Computed values

Task: estimate the DFT-PBEsol result for scheelite-type CaMoO4 [I41/a].
Answer: formation energy -2.59 eV atom⁻¹
In the lab, it shows a formation enthalpy of -372.3 kcal/mol (298 K).

Task: estimate the DFT-r2SCAN result for a neutral As-on-Sb antisite defect (As_Sb) in tetragonal As3In4Sb [I-42m] (32-atom supercell, elemental reference states).
Answer: formation energy E_f -0.32 eV

Q: What does rMS-RPBEl give for tetragonal AuBaMg2Si [I4mm] (remark: doubtful: it includes the strain energy of another functional's geometry)?
A: The formation energy is -0.49 eV atom⁻¹.

Task: estimate the DFT-PBEsol result for Nb4Pd9Pt3 [Cm].
Answer: cell volume per atom 15.0 Å³ per atom

Q: What does DFT-HSE06 give for a monoclinic AgCuNiSn(010) slab [P21/m] (4.3-Å-thick slab)?
A: The electron work function is 4.31 eV.

Task: estimate the optB88-vdW result for Nb2VIr5 [Amm2].
Answer: net spin moment 0.10 Bohr magnetons per atom

Task: estimate the DFT (LDA) result for orthorhombic Ir3Nb4Rh [Pmmm].
Answer: average DOS within approximately ±0.4 eV of the Fermi level 0.827 states/eV per atom

Task: estimate the r2SCAN+rVV10 result for a neutral Co-site vacancy (V_Co) in tetragonal AgCo2Cu [I4/mmm] (periodic cell with 36 atoms).
Answer: average DOS within approximately ±0.4 eV of the Fermi level 0.617 states/eV per atom, spin polarization P close to the Fermi level -56.14 %, cell spin magnetic moment 31.38 μ_B and largest atomic spin magnetic moment 2.020 μ_B

Task: estimate the DFT-r2SCAN result for a tetragonal TiVZn4(110) slab [P4/mmm] (3.8-Å-thick slab) (remark: doubtful).
Answer: average DOS within approximately ±0.2 eV of the Fermi level 0.479 states/eV per atom

Task: estimate the RS-DDH result for a neutral Ba-site vacancy (V_Ba) (10-fold site) in tetragonal Ba3ClInS4 [I4/mcm] (periodic cell with 36 atoms) (remark: doubtful: the k-mesh, or the interpolation on it, may be too coarse).
Answer: calculated largest energy gap near the Fermi level 3.494 eV

Task: estimate the PET-OMat-S (machine-learned potential) result for tetragonal MgSe2Zn [I-42d].
Answer: shear modulus (VRH average) 21.14 GPa, VRH Young's modulus 55.57 GPa, elastic constant C11 68.17 GPa, elastic constant C12 41.05 GPa, elastic constant C13 41.17 GPa and elastic constant C33 66.62 GPa

Task: estimate the DFT (LDA) result for P substituting for C in Sc2ZrAlC [P4/mmm] (1 in 6).
Answer: average DOS within approximately ±0.4 eV of the Fermi level 0.440 states/eV per atom

Task: estimate the DFT-r2SCAN result for a neutral Mn-site vacancy (V_Mn) in tetragonal Cl4Cs2F2Mn [I4/mmm] (periodic cell with 36 atoms) (remark: doubtful: the cell's symmetry or starting geometry may have kept it from a lower structure).
Answer: max. displacement of host atoms 0.911 angstrom

Q: What does DFT (LDA) give for an orthorhombic LaO2(010) slab [Amm2] (7.4-Å-thick slab)?
A: The electron affinity is 2.74 eV.

Q: What does HSE06+D3(BJ) give for a neutral Ga vacancy (site 2 of 2) in AlGaN2 [P3m1] (32-atom cell) (remark: doubtful)?
A: The calculated largest energy gap near the Fermi level is 1.071 eV.

Task: estimate the HLE17 result for a neutral O-site vacancy (V_O) in a sheet of AlClO (periodic cell with 24 atoms).
Answer: ionization potential 9.74 eV